First-principles data

[r2SCAN] Cu replacing Si at the Σ11 (113)[11̄0] STGB in fluorite-structure NiSi₂, on a Si site at a distance of 0.8 Å from the grain boundary plane, 1 solute atom per 0.72 nm² of boundary (remark: not checked against measurements; the solute relaxes over 1 Å off that site): solute segregation energy, referenced to a substitutional site in bulk NiSi₂ (negative values favour segregation) = 0.32 eV
[PBEsol] Cl substituting for Ni at the metastable form of the coincidence interface of Si-terminated NiSi2(111) with N-terminated TiN(111), one solute atom per 0.88 nm², matched at 7:12 surface cells, rotated by 10.9°, TiN strained by -2.8% and -2.8% (remark: not checked against measurements; an idealized interface, with no sites tried inside the TiN; the clean interface may be only metastable; the solute relaxes over 1 Å off that site): energy of the solute at its most stable segregation site minus that on a substitutional site in bulk NiSi₂ = -4.09 eV